| Crystal | Symmetry | System | Theory | Remark | Electron affinity χ [eV] | measured |
|---|---|---|---|---|---|---|
| stishovite (SiO2) | P42/mnm | (110) surface, 15.0 Å film | HSE06@PBE | - | 3.47 | SiO2 (phase not stated): electron affinity = 0.9 eV |
| GeAsSe | - | free-standing 2D crystal | r²SCAN | - | 3.69 | - |
| LuNaSSe | I41md | (1 0 0) slab, film thickness 11.2 Å | r²SCAN | - | 2.69 | - |
| ordered Hg0.5Zn0.5O | P3m1 | (11-20) slab, film thickness 5.0 Å | PBE+D3 | - | 4.17 | - |
| HfO2 | Pca21 | (1 0 0) slab, film thickness 10.4 Å | HSE06@PBE | - | 2.34 | HfO2 (phase not stated): electron affinity = 2.5 eV |
| Ga2S3 | R-3 | (11-20) slab, film thickness 9.3 Å | r2SCAN+rVV10 | doubtful: the cells may differ in a second way, such as a distortion that only some of them made, so their differences needn't come from the stated change | 5.15 | - |
| LiAgF2 | Pmn21 | (1 1 0) slab, film thickness 8.5 Å | PBE | - | 4.71 | - |
| InAl2P3 | Cmc21 | (1 0 0) slab, film thickness 12.0 Å | PBE+D3(BJ) | - | 3.93 | - |
| ordered Cd0.5Zn0.5Se | P3m1 | (11-20) slab, film thickness 8.1 Å | PBE | - | 3.73 | - |
| ZrPtS2Se2 | Pm | free-standing 2D crystal, 4-layer-thick film | PBE+D3(BJ) | doubtful | 4.85 | - |
| CdSiNSb | P3m1 | (11-20) surface, 7.8 Å film | PBEsol | - | 3.88 | - |
| ordered CrSiTe0.5S2.5 | - | free-standing 2D crystal | PBE | not the ground state; doubtful | 4.43 | - |
| SiC2 | P-3m1 | (11-20) slab, film thickness 4.4 Å | r²SCAN | - | 4.58 | - |
| SiCO4 | Cc | (0 1 0) slab, film thickness 3.9 Å | PBE0@PBE | - | 1.29 | - |
| GeCrTe3 | - | free-standing 2D crystal | PW91 | - | 4.71 | - |
| InGa5P3As3 | P31m | (10-10) slab, film thickness 18.1 Å | HSE06@PBE | - | 3.73 | - |
| TlSe-type TlInTe2 | - | (1 0 1) slab, film thickness 5.4 Å | PW91 | - | 3.84 | - |
| BN | P-6m2 | free-standing 2D crystal, 2-layer-thick film | PBE0@PBE | doubtful | 0.66 | BN (cubic, F-43m): electron affinity = -0.3 eV |
| GaAlO3 | R-3 | (10-11) slab, film thickness 4.0 Å | PBEsol | - | 3.61 | - |
| rock-salt SrO | - | (0 0 1) slab, film thickness 10.4 Å | PBE | - | 1.19 | SrO (Fm-3m): electron affinity = 1 eV |
| SiGeN2O | P21 | (100) surface, 9.5 Å film | r²SCAN | - | 3.48 | - |
| LiAuF6 | R-3 | (10-10) slab, film thickness 5.8 Å | PBEsol | - | 7.56 | - |
| 2H beta-GaSe | - | free-standing 2D crystal, 1L | HSE06 | - | 3.39 | GaSe (phase not stated): electron affinity = 3.35 eV |
| ordered MgS0.8Se0.2 | R3m | (11-20) slab, film thickness 6.0 Å | PBE+D3 | - | 2.82 | - |
| chalcopyrite CuAlSe2 | - | (1 1 0) slab, film thickness 3.9 Å | PBEsol | - | 3.39 | - |
| 2H-WTe2 | P63/mmc | free-standing 2D crystal, 1L | rVV10 | - | 3.63 | - |
| PbCdSeTe | R3m | (11-20) surface, 8.5 Å film | MS2 | - | 3.82 | - |
| HfSnO4 | Cmmm | (1 0 0) slab, film thickness 6.8 Å | PBE | - | 5.99 | - |
| GeSiO4 | Cmmm | (010) surface, 6.1 Å film | PBEsol | - | 5.50 | - |
| BiSbTeSe2 | - | free-standing 2D crystal | PBE+D3(BJ) | doubtful | 4.61 | - |
| ordered AlP0.6As0.4 | R3m | (11-20) slab, film thickness 7.9 Å | LDA | - | 4.40 | - |
| ZrTeSe | - | sheet | HSE06 | doubtful: the step to a band edge, which was taken from another method's bands, may not hold here | 5.01 | - |